{"formula": "cubic W3ZrN4", "sg": "Pm-3m, #221", "xc": "PBEsol+DMFT at 600 K", "magnetic ions' share of the states at the poorer edge of the gap by DMFT, taken as 0 if there is no gap or a wide band sets it [%]": 0.00}